Computed values

Crystal, Symmetry, System, Method, Remark, Result
MoPtPd, Imm2, -, DFT (r2SCAN), -, atomic volume 15.0 Å³/atom
Nb₃Hf₃Si₂, R32, 1/1 SL, MACE-MPA-0 (machine-learned potential), -, formation energy from the elements -0.36 eV atom⁻¹
Ag2AlGaO4, R-3m, 1 + 1 superlattice, r2SCAN+D3(BJ), -, mean high-frequency relative permittivity 5.450; static refractive index n(0) averaged over directions 2.334
Ti2FeIr, Fm-3m, -, DFT (r2SCAN), -, average DOS within approximately ±0.4 eV of the Fermi level 0.501 states/eV per atom; spin polarization around the Fermi energy 43.68 %; highest spin moment of any atom 1.782 Bohr magnetons
AlNiRu₂, Fm-3m, -, SevenNet-0 (machine-learned potential), -, formation energy from the elements -0.20 eV atom⁻¹
Sb₂S₂Te, -, "free-standing 2D crystal, two monolayers stacked with a 180° twist, sulfur above sulfur", HSE12s, -, conduction band minimum below the vacuum level 4.75 eV
Lu₂SrH₈, P4/mmm, -, DFT (LDA), doubtful: it includes the strain energy of another functional's geometry, formation energy from the elements -0.48 eV atom⁻¹
La4MgAgPb2, P4/nmm, 2 + 2 superlattice, hybrid DFT (HSE06), -, calculated energy gap 0.00 eV